DFT results

According to r²SCAN+rVV10, the reaction Si-O + H2O → Si-OH + H-O of one molecule with one Si-O bond in organosilicate glass (SiCOH) with two methyl groups to three Si (modelled as Si27C18O45H54) (at one 1.61 Å bond picked as typical, with the attacked Si bonded to 4 O, and the leaving O to 2 Si at an angle of 145° to the bond, in the product) (remark: the glass is a bond-switching model) has a distance of the departing oxygen atom from the attacked silicon atom of 3.33 Å, a d(Si–O) between the attacked atom and the O from the molecule of 1.61 Å, a r(O_mol···H_transferred) of 2.82 Å and a r(leaving O···transferred H) of 0.97 Å.